a free-standing (110) film of 4 cation layers cut from polar orthorhombic (Pca21) HfO2, polar axis c, bare by r²SCAN+rVV10 (remark: not checked against measurements; it may have no barrier to the lower form; only metastable) => E_surf (mean of both faces) 1.99 J/m^2, E_rel (reference: bulk monoclinic P21/c) 1175.9 meV per cation, E − E_min (E_min: lowest energy found for this film) 23 meV per cation, magnitude of the vacuum-level offset between the two faces 0.00 eV
slab model of the monoclinic Hf0.5Zr0.5O2 (101) surface (P21/c, free-standing, 8 cation layers), interleaved Hf and Zr planes, top and bottom surfaces each with 3 H2O adsorbed per 41 Å² cell by r²SCAN on r²SCAN+rVV10 geometries (remark: the same calculation in r2SCAN+rVV10 missed its lab check) => E_surf (mean of both faces, relative to the crystal and free H2O at 0 K) 0.00 J/m^2, energy of adsorption on the initially bare film, per H2O (negative when energetically favoured) -1.515 eV